formula & symmetry & system & theory & remark & min. Nb-N distance at max. stress (neighbors defined at zero strain) [Å] & length of the longest original Nb–N bond at the stress maximum [Å] \\
\hline
niobium(III) nitride & Fm$\bar{3}$m, #225 & under a constant hydrostatic pressure of 4 GPa, in tension along [111], other stresses relaxed, stress and strain counted from the hydrostatic state & DFT (r2SCAN) & in r2SCAN the structure is unstable, or nearly so, even before it's strained & 2.53 & 2.53 \\